PBE run on RhPd3Pt2Si3 (space group Amm2) finished: modulus of elasticity in shear = 47.7 GPa, Young's modulus of elasticity = 132 GPa
r2SCAN run on MnFeAs (space group P-62m) finished: modulus of elasticity in shear = 48 GPa, Young's modulus of elasticity = 120 GPa
r2SCAN run on La2Os2Zn (space group Immm) finished: modulus of elasticity in shear = 25 GPa, Young's modulus of elasticity = 70 GPa
r²SCAN+rVV10 run on Cu2ThSe4 (space group Cccm) finished: modulus of elasticity in shear = 20 GPa, Young's modulus of elasticity = 54 GPa
r2SCAN run on CsGd2Pt7 (space group R-3m) finished: modulus of elasticity in shear = 21 GPa, Young's modulus of elasticity = 55 GPa
r2SCAN run on TaMnSi (space group Pnma) finished: modulus of elasticity in shear = 131 GPa, Young's modulus of elasticity = 326 GPa
r2SCAN run on BeF2 (space group I-42d) finished: modulus of elasticity in shear = 16.1 GPa, Young's modulus of elasticity = 34 GPa
r²SCAN+rVV10 run on LiTaOCl4 (space group C2/m) finished: modulus of elasticity in shear = 28 GPa, Young's modulus of elasticity = 68 GPa